Computed values

[r2SCAN+rVV10] R-3m NaTlO2(10-14) on F-43m GaAs(110): ideal work of separation = 0.717 J/m^2, shortest distance across the interface = 1.80 Å, interface dipole potential = -1.34 eV